Simulation summary

At the DFT (PBEsol) level, ordered W0.5Mo0.5Ge0.75Si1.25 in Pm (uniaxial strain ∥ [010]: +1%) shows an energy relative to the unstrained cell of 1.747 meV/atom and a uniaxial stress, positive in tension of 4.159 GPa.
According to DFT (r2SCAN), PbSnSTe in P4/mmm has a lattice constant a of 4.416 Å, a lattice constant c of 6.185 Å, a density of 6.684 g/cm³, a mean distance to the nearest neighbour of 3.092 Å, a shortest distance from Sn to its first shell of neighbours of 3.092 Å and a longest distance from Sn to its first shell of neighbours of 3.123 Å.
At the DFT (PBEsol) level, ordered Sn0.125Si0.375Ge0.5 in Amm2 (+2.4% equibiaxial strain in (001)) shows an energy relative to the unstrained cell of 9.512 meV/atom and a mean in-plane stress, positive in tension of 2.748 GPa.
At the revTPSS level, InAl3P2As2 in R3m shows a calculated band gap of 1.36 eV.
According to rev-vdW-DF2, GeBi4Te7 in P-3m1 (-3% biaxial strain in the (0001) plane) has a calculated smallest direct gap of 0.644 eV. Experiment gives unstrained GeBi4Te7 (P-3m1) a band gap of 0.22 eV (0 K).
At the PBE+D3 level, Cd1 Hg2 Se6 Zn3 in Cm shows a volume of 25.8 Å³/atom.
At the DFT (PBEsol) level, ordered In0.75Al0.25P in P-4m2 shows an elastic constant C33 of 99.86 GPa, an elastic constant C44 of 46.24 GPa, a Poisson's ratio (Hill average) of 0.290, a Vickers hardness (empirical estimate) of 5.285 GPa, a longitudinal speed of sound in a polycrystal of 5.255 km/s and a transverse speed of sound in a polycrystal of 2.860 km/s.
According to hybrid DFT (HSE06), O1 S3 Zn4 in P3m1 (biaxially strained by +2% in the (0001) plane, cell otherwise fixed) has a calculated smallest direct gap of 2.111 eV.